First-principles data

Sc3Cu3Se4S2 (Cm, no. 8)
functional: r2SCAN
bulk modulus: 80 GPa

Li2Ba2PSb (P-6m2)
functional: PET-OMat-S (machine-learned potential)
bulk modulus: 33 GPa

Mg2Y6C (C2/m, no. 12)
functional: PET-MAD-S 1.6 (machine-learned potential)
remark: doubtful
bulk modulus: 51 GPa

TaRu3Ge2 (P4/mmm, no. 123)
functional: PBEsol
bulk modulus: 253 GPa